MgZnO<sub>2</sub> (space group 26, Pmc2₁) with an Ce concentration of 6.6×10²⁰ cm⁻³ on Mg sites (3.12% of them), ordered alloy, periodically repeated neutral dopants, lattice constants fixed at the undoped r2SCAN values, no SOC / TASK on r2SCAN geometries (remark: not checked against measurements) / mean energy of the lowest majority-spin Ce f level in the conduction band (above the valence band edge): 3.94 eV / bottom of the lowest majority-spin Ce f level in the conduction band (above the valence band edge): 3.94 eV / top of the lowest majority-spin Ce f level in the conduction band (above the valence band edge): 3.94 eV / filling of the lowest majority-spin Ce f level in the conduction band: 100 % / share on Ce of the lowest majority-spin Ce f level in the conduction band: 99 %
sphalerite (zinc sulfide), La-for-Zn substitution (La<sub>Zn</sub>), using elemental reference phases for the atomic chemical potentials / r2SCAN with HSE06 band edges (remark: not converged with the cell's size; not checked against measurements) / defect formation energy E^f for a mid-gap Fermi level: -1.51 eV / defect charge state q (E<sub>F</sub> at midgap): 1 e
ordered Hf<sub>0.5</sub>Zr<sub>0.5</sub>O<sub>2</sub> in Cmmm, No. 65, Se-for-O substitution (Se<sub>O</sub>), Wyckoff 4j, CN = 2 (Hf) + 1 (Zr), ⟨d⟩ = 2.10 Å / r2SCAN with HSE06 band edges (remark: a further charge may be stable) / highest thermodynamically stable charge state: 6 e / lowest thermodynamically stable charge state: 0.00 e
hafnium silicate (HfSiO<sub>4</sub>) in I4<sub>1</sub>/amd, No. 141, Y–Ti complex (Y<sub>Hf</sub>–Ti<sub>Hf</sub>), in the q = -1 charge state / r2SCAN (remark: such values missed their lab check) / initial-state O 1s core-level binding energy shift relative to the pristine crystal for an atom 1.2 Å from the defect center: -0.56 eV / initial-state O 1s core-level binding energy shift relative to the pristine crystal for an atom 1.3 Å from the defect center: -0.31 eV / initial-state O 1s core-level shift (CLS) in binding energy vs. pristine bulk, mean over 2 atoms 2.6 Å from the defect centre: -0.12 eV / initial-state O 1s core-level shift (CLS) in binding energy vs. pristine bulk, mean over 2 atoms 2.8 Å from the defect centre: -0.76 eV / initial-state O 1s core-level binding energy shift relative to the pristine crystal for an atom 3.1 Å from the defect center: -0.57 eV / initial-state O 1s core-level binding energy shift relative to the pristine crystal for an atom 3.2 Å from the defect center: -0.49 eV
I-substituted ZnO (P63mc, O-site dopant fraction 1.39%, dopant density 5.9×10²⁰ cm⁻³), periodic neutral impurities, r2SCAN lattice of the undoped host, spin-orbit coupling neglected / r2SCAN (remark: not checked against measurements) / rigid-band Fermi level above the CBM of the pristine host at the same electron density: 0.869 eV / Fermi-level DOS of the undoped crystal in the rigid-band approximation (RBA) at the same electron density n: 1.4e+21 per eV per cm³
Sb_5 on clean Ge(100)-p(2×2) with buckled dimers, putative global minimum, unreacted with the surface / PBEsol (remark: the same calculation in r2SCAN+rVV10 missed its lab check; may include a change of the surface itself; the intact adatom is only metastable) / −E<sub>form</sub> per atom of the adsorbed cluster, relative to isolated adatoms (positive = stable): 0.44 eV / reaction energy for cluster(N) → cluster(N−1) + isolated adatom, all adsorbed: -0.10 eV
NiCl<sub>2</sub>(10-14) surface, ligand transfer Cl* + H(Me2amd) → Me2amd* + HCl (Me2amd = N,N'-dimethylacetamidinate), which hands Me2amd to a top Ni atom (originally bonded to 5 Cl), surface area of 1.44 nm² per cell / r2SCAN+rVV10 / new N–Ni bond length in the product: 2.03 Å
α-Al2O3 in R-3c, Ca on Al's site next to Zr on Al's site, charge +2, spin 1, about C1 symmetry, nucleus: Al with 6 O at 1.80 to 2.19 Å, 2.19 Å from the atom with the most spin / DD-PBE0 on HSE06 geometries (remark: the isotropic part lacks core polarization) / isotropic ²⁷Al HFCC: -12.7 MHz / b(²⁷Al) = (A<sub>∥</sub> − A<sub>iso</sub>)/2: 0.33 MHz
adsorbate-free NiAl(110), ordered monolayer of the carboxylic acid C19H38O2 (R-COOH → RCOO* + ½ H2, R = octadecyl) / rev-vdW-DF2 (remark: not checked against measurements; a small difference, which magnifies errors) / differential reaction energy per molecule from 3.46 to 4.33 molecules/nm² (negative = favorable): -3.2 eV
F-terminated wurtzite ZnO(10-10) with 11.9 F/nm², ligand transfer F* + HfCl4 → Cl* + HfFCl3, which hands Cl to a top Zn atom (originally bonded to 4 F and 1 O), surface area of 1.34 nm² per cell / r2SCAN+rVV10 (remark: the saddle may be that of another motion; the surface is metastable, as it has a lower form) / chlorine-zinc distance in the transition-state geometry, for the bond that forms: 2.31 Å / hafnium-fluorine distance in the transition-state geometry, for the bond that forms: 2.18 Å / Hf-Cl separation at the saddle point (bond broken in the reaction): 3.33 Å / F–Zn distance at the saddle point, shorter of two bonds broken by the reaction: 2.04 Å / F-Zn interatomic distance at the saddle point, longer of two bonds the reaction breaks: 2.10 Å / lower bound on ν‡, the imaginary frequency at the saddle point: 39 1/cm
MgZnO2 in Pmc21, In on Mg's site, an ordered alloy / r2SCAN / unpaired-electron count n<sub>unp</sub> at a net charge of +1: 0.0 / unpaired-electron count n<sub>unp</sub> at a net charge of 0: 1
Hf(NH<sub>3</sub>)Cl<sub>3</sub>* dissociation into HfCl<sub>3</sub>* and NH<sub>3</sub>* on the Hf/N-terminated HfN(100) surface / r2SCAN+rVV10//rev-vdW-DF2 (remark: this method puts whole depositions too far uphill) / energy change of the surface reaction, each species adsorbed on its own: 0.09 eV
disilicon dinitride oxide (Si<sub>2</sub>N<sub>2</sub>O) in Cmc2<sub>1</sub>, No. 36, O antisite on the N site (O<sub>N</sub>), overall spin moment 0 μB when the defect charge is +1, 1 μB when it is 0 / HISS (remark: one charge is never the lowest (negative U)) / generalised configuration coordinate offset ΔQ between the +1 and 0 charge states: 5.29 amu^½ Å / ΔR<sub>max</sub> between charge states +1 and 0: 0.91 Å
reaction RhF6* + H* → RhF5* + HF* on Si-terminated MnP-type RhSi(011) (axes b < a < c) precovered with 12.6 H per nm², in-plane cell area 1.58 nm² / r2SCAN+rVV10//rev-vdW-DF2 (remark: the same calculation in rev-vdW-DF2 missed its lab check on clean surfaces' barriers; the layer rearranges into a higher form than its reference, and a lower one may exist; only an estimate, as no saddle converged; the clean surface's value is doubtful) / difference in gas-referenced transition-state energy between the covered and clean surfaces (covered − clean): 1.85 eV
transition state of the gas-phase abstraction Rh(EtCp)(CO)2 + H → Rh(cyclo[C(CHCH3)CHCHCHCH])(CO)2 + H2, doublet-state reaction / ωB97X-D3(BJ) / unsigned imaginary frequency ν<sub>i</sub>: 1370 1/cm / overall charge on the first reactant's atoms by Hirshfeld (stockholder) partitioning: 0.02 e / total spin population on the atoms of the first reactant: 0.52
gas-phase reaction between WOF<sub>4</sub> and GeH<sub>3</sub> yielding WOF<sub>3</sub> and GeH<sub>3</sub>F by abstraction / PW6B95-D3(BJ)//ωB97X-D3(BJ) (remark: the same calculation in ωB97M-V missed its lab check on activation energies; the saddle lies below the separated products; strong spin-orbit coupling is left out) / activation enthalpy ΔH‡ at 298 K for the doublet pathway from isolated reactants: 0.7 kJ mol⁻¹